First-principles data

compound & symmetry & functional & result \\
\hline
LiAl7As6S2 & P-4m2 & r2SCAN+rVV10 & mass per unit volume 3.36 g cm⁻³; signed distance to the hull of all other phases (positive above) 23 meV atom⁻¹; cohesive energy 4.07 eV/atom \\
Cu$_2$NiFeS$_4$ & P-42m & r2SCAN & E$_f$ -0.45 eV/atom \\
Hf$_2$Ta$_2$C$_3$ & C2/m & PBEsol & shear modulus G 155 GPa; elastic modulus 380 GPa \\
Ca$_3$LaAsTe$_2$Se & R3m & r2SCAN+rVV10 & shear modulus G 32 GPa; elastic modulus 79 GPa \\
Ca$_{23}$GeSb$_8$(BO$_3$)$_8$ & P3 & r2SCANh & E$_f$ -2.56 eV/atom \\
Nb4P2S21 & C2 & r2SCAN+rVV10 & E$_f$ -0.66 eV/atom \\
In$_2$Cr$_3$O$_{12}$ & Ia-3d & r2SCAN & mass per unit volume 3.75 g cm⁻³; signed distance to the hull of all other phases (positive above) 29 meV atom⁻¹; cohesive energy 4.66 eV/atom \\
ZnIn6Al2SnN10 & P1 & r2SCAN & mass per unit volume 6.34 g cm⁻³; signed distance to the hull of all other phases (positive above) 39 meV atom⁻¹; cohesive energy 4.07 eV/atom \\